First-principles data

a-HfO2 carrying 6.7 OH nm⁻², 5.0 nm⁻² of which were then replaced by F, recoil ejection of HfF from the surface, collective outward surface-normal recoil of 26.71 eV on HfF with its co-shared ligands, 5 Hf-O and 1 F-Hf substrate bonds, Hf 4.36 Å below the highest atom, 1.19 nm² cell, 0 K, one trajectory, ejecta = kicked atoms and ligands that came along, less those that separated; r²SCAN molecular dynamics (remark: may be off, as the trajectory didn't conserve energy well; a learned potential made the glass); rise of the leaving fragment at t = 10.3 fs: 0.52 Å; rise of the leaving fragment at t = 20.8 fs: 1.02 Å; rise of the leaving fragment at t = 32.8 fs: 1.56 Å; rise of the leaving fragment at t = 44.8 fs: 2.04 Å; rise of the leaving fragment at t = 58.3 fs: 2.51 Å; rise of the leaving fragment at t = 76.3 fs: 3.04 Å